DFT results

r²SCAN+rVV10 run on amorphous Si3N4 with 4.3 F and 4.3 NH per nm², reaction N-H* + Hf(NMe2)4 → N-Hf(NMe2)3* + HNMe2 (Hf(NMe2)4 = tetrakis(dimethylamido)hafnium), 1.16 nm² cell (remark: crowded by its periodic images; one patch of a glass that a learned potential made; the slab has a lower form) finished: net Bader charge of the reacting H atom at the TS = 0.47 e, net Bader charge of the reacting Hf atom at the TS = 2.44 e
r²SCAN run on low-density non-crystalline InGaZnO4 (mass density 4.75 g/cm³), O atom (bonded to 1 Ga and 2 Zn; 3.31 Å from the defect) at interstitial H (charge -1; as a hydroxyl; nearest metals Zn at 2.6 Å, In at 2.7 Å, Ga at 2.7 Å, Zn at 2.8 Å and Ga at 2.9 Å) (remark: such values missed their lab check; a learned potential made the glass; metals trap two of the electrons, and in HSE06 such forms are almost never as stable as charge +1; includes a lasting rearrangement of the glass) finished: ¹⁷O C_Q = 4.89 MHz, EFG asymmetry parameter η = 0.27
RPBE//r²SCAN+rVV10 run on hydroxylated α-cristobalite SiO2(101) with 4.9 single silanols per nm², reaction O-H* + SiMe2(NMe2)2 → O-SiMe2(NMe2)* + HNMe2 (first ligand exchange), surface supercell of 1.63 nm² (remark: r2SCAN+rVV10 missed its lab check on barriers; a higher saddle may lie on the way; includes a rearrangement after desorption) finished: overall reaction barrier, maximum energy rise from any state to a subsequent state, including product desorption = 0.89 eV
DD-RSH-CAM run on Pb2ZrTiO6 (R3m), As on O's site, on the 9b site with 1 Zr + 1 Ti + 1 Pb neighbours at a mean 2.19 Å finished: nearest-neighbor As-O distance (charge state +5) = 1.74 Å, Δr(As) from the lattice site, q = +5 = 1.92 Å, nearest-neighbor As-Ti distance (charge state -1) = 2.37 Å, Δr(As) from the lattice site, q = -1 = 0.24 Å